compound & symmetry & system & method & remark & result \\
\hline
rhombohedral Zr3Si3N8 & R3 & -0.8% uniaxial deformation along [0001] & PBE & - & lattice parameter along the a axis 9.321 Å; unit cell dimension c 6.693 Å; mass density 4.650 g cm⁻³; average distance from each atom to its closest neighbor 1.812 Å; shortest N nearest-neighbour distance 1.712 Å; maximum distance from N to its first-shell neighbors 1.983 Å \\
tetragonal NiCu2 & I4/mmm & -0.8% equibiaxial strain in (001) & PET-MAD-S 1.6 (machine-learned potential) & without LO-TO splitting & maximum zone-center phonon frequency (no LO-TO splitting) 255 cm-1 \\
orthorhombic Ir2NbVO8 & Pmmm & - & SevenNet-0 (machine-learned potential) & - & lowest zone-center optical phonon frequency (negative if imaginary) -67.76 cm-1 \\
monoclinic Sn2SiGe7C10 & C2 & +2.25% [100]/[001] shear strain & r2SCAN & - & hole effective mass (harmonic mean over directions) 0.362 m_e \\